First-principles data

r2SCAN gives hexagonal lithium iron carbide (Li2FeC) (#191) a mass density of 2.84 g/cm3, a crystal binding energy relative to isolated atoms of 3.59 eV per atom and a DOS at E_F of 0.46 per eV per atom.
HSE06 predicts that monoclinic O6 Se2 Th1 (#15) has a calculated energy gap of 5.99 eV.
r²SCAN+rVV10 predicts that Mn2Ni3P3 (I4/mmm) has an atomic volume of 12.8 Å3/atom.
r²SCAN+rVV10 predicts that monoclinic francium cesium palladium bromide (FrCsPdBr4) (#12) has an atomic volume of 36.4 Å3/atom.